HfWSiGe (space group P2_1/m) by r2SCAN => calculated band gap 0.00 eV
TaCu (space group R-3m) by PET-MAD-S 1.6 (machine-learned potential) => lowest optical phonon at the zone centre (negative if imaginary) 93.82 cm⁻¹
TiPt2S5Se (space group P3m1), biaxial ε∥ = +2%, (0001) plane by r²SCAN+D3(BJ) => energy relative to the unstrained cell 9.281 meV/atom, mean in-plane stress, positive in tension 3.857 GPa
MnGaO3 (space group P6_3/mmc) by r2SCAN => reflectance at 589 nm 19.08 %, refractive index at 589 nm 2.530, extinction coefficient at 589 nm 0.211, refractive index at 193 nm 1.662, extinction coefficient at 193 nm 0.861
MgCrCo2B4 (space group Pmmm) by HISS => volume 8.6 Å³ per atom
InB4P2As3 (space group Imm2) by PET-MAD-S 1.6 (machine-learned potential) (remark: without LO-TO splitting) => top optical phonon 708 cm⁻¹
W2CoAg (space group Pmm2) by r²SCAN-L => density of states within about 0.2 eV of the Fermi level 0.802 states/eV per atom, mean Fermi velocity 3.275 10⁵ m/s
ordered InSe0.5S0.5 (space group P-6m2), biaxial ε∥ = +2%, (0001) plane by r²SCAN+D3(BJ) => volume 28.8 Å³ per atom
Cu2TiSe2Te (space group Imm2) by HSE06 => calculated smallest direct gap 1.342 eV
SeO2 (space group P212121), +1.2% shear strain between [100] and [001] by HSE06+D3 => calculated band gap 4.77 eV
ZrNbSe2Te2 (space group P-3m1) by LDA+SOC => density of states within about 0.2 eV of the Fermi level 0.706 states/eV per atom
Mn2IrCo2PdGa2 (space group P-4m2) by MACE-MPA-0 (machine-learned potential) => volume 13.3 Å³ per atom